Simulation summary

compound & space group & theory & magnetic moment [μB per atom] \\
\hline
orthorhombic GaAuS$_{2}$ & C222 & PBE & 0.0 \\
cubic K$_{3}$RbBr$_{4}$ & Pm$\bar{3}$m & r2SCAN+rVV10 & 0.0 \\
Ga6P5SCl & Pmn21 & r2SCAN+D4 & 0.0 \\
rhombohedral Sn$_{2}$KCsF$_{6}$ & R3 & r2SCAN+rVV10 & 0.0 \\
hexagonal BiPdBa$_{2}$S & P6$_{3}$/mmc & r²SCAN & 0.0 \\
tetragonal Ga$_{2}$GeTe & I$\bar{4}$2d & r²SCAN & 0.0 \\
tetragonal Ba$_{13}$K$_{2}$S$_{14}$ & I4/m & r²SCAN & 0.0 \\
trigonal LiSiC$_{2}$ & P$\bar{3}$m1 & r²SCAN & 0.0 \\
rhombohedral N$_{3}$S$_{3}$Cl$_{3}$ & R3m & r2SCAN+D4 & 0.0 \\
tetragonal In$_{2}$ReZr$_{3}$ & P4/mmm & PBEsol & 0.0 \\
trigonal CdKAs$_{3}$O$_{6}$ & P3 & r²SCAN & 0.0 \\
FeGeS & P21/c & r²SCAN & 0.0 \\
tetragonal MoScGe & P4/nmm & PBEsol & 0.0 \\
orthorhombic TaOF$_{3}$ & Cmcm & HSE06 & 0.0 \\
Tl2HgS2 & P21/c & r²SCAN & 0.0 \\
trigonal Ti$_{2}$PH$_{2}$ & P$\bar{3}$m1 & r²SCAN & 0.0 \\
NaCuHfSe2S & Cmcm & r²SCAN & 0.0 \\
orthorhombic NaK$_{2}$Cl$_{3}$ & Cmmm & r²SCAN & 0.0 \\
tetragonal TiCu$_{4}$Te$_{4}$ & I$\bar{4}$2m & r²SCAN & 0.0 \\
NaSrInO3 & C2/m & HSE06 & 0.0 \\
hexagonal BaI$_{2}$ & - & r2SCAN+rVV10 & 0.0 \\
rhombohedral RhGaCu$_{2}$O$_{4}$ & R$\bar{3}$m & r²SCAN & 0.0 \\
Si4B2As4O17 & Cm & r2SCAN+rVV10 & 0.0 \\
Mg4Al3Ge4 & C2/m & PBEsol & 0.0 \\